Within r2SCAN+rVV10, Cu16Cd7NiSn8Te16S16 (Fmm2) is found to have a modulus of rigidity (G) of 21 GPa and a modulus of elasticity of 57 GPa.
Within r2SCAN, NbNi4 (I4/m, no. 87) is found to have a modulus of rigidity (G) of 77 GPa and a modulus of elasticity of 209 GPa.
Ge7Y3 (Cmmm, no. 65) was studied in r2SCAN, where its modulus of rigidity (G) equals 42 GPa and its modulus of elasticity equals 106 GPa.
Within r2SCAN, HfOZr (P-31m, no. 162) is found to have a modulus of rigidity (G) of 103 GPa and a modulus of elasticity of 259 GPa.
Ti16Sn3MoO40 (P1) was studied in r2SCAN, where its modulus of rigidity (G) equals 100 GPa and its modulus of elasticity equals 256 GPa.
Within LDA, InNi6Si (P4/mmm, no. 123) is found to have a modulus of rigidity (G) of 78 GPa and a modulus of elasticity of 209 GPa.
Within r2SCAN, Zn11Zr (I4_1/amd, no. 141) is found to have a modulus of rigidity (G) of 44 GPa and a modulus of elasticity of 115 GPa.
Within r2SCAN, Li15Pb4 (I-43d, no. 220) is found to have a modulus of rigidity (G) of 15 GPa and a modulus of elasticity of 38 GPa.